Computed values

iridium dioxide (IrO<sub>2</sub>) (Pa-3), (111)-oriented surface by r2SCAN meta-GGA → surface energy σ 1.83 J/m²
Ti3Ge (I-4), (101) surface by DFT-LDA → surface energy σ 2.21 J/m²
SrLa2Rh4Ge3 (P-4m2), (001) surface by r2SCAN meta-GGA → surface energy σ 0.41 J/m²
V<sub>7</sub>O<sub>13</sub>(103) surface (P-1) by r2SCAN+U+rVV10 → surface energy σ 0.93 J/m²
LaPt<sub>5</sub>Ge<sub>2</sub>(110) surface (Immm) by r2SCAN meta-GGA → surface energy σ 1.03 J/m²
Y<sub>15</sub>Ag<sub>16</sub>GaSe<sub>32</sub>(1-11) surface (P1) by r2SCAN meta-GGA → surface energy σ 0.52 J/m²
Y<sub>3</sub>In(10-13) surface (P6<sub>3</sub>/mmc) by DFT (PBEsol) → surface energy σ 1.16 J/m²
Pb<sub>16</sub>PdZr<sub>12</sub>Ti<sub>3</sub>O<sub>48</sub>(101) surface (P1) by r2SCAN meta-GGA (remark: perhaps lowered by a distortion) → surface energy σ 1.00 J/m²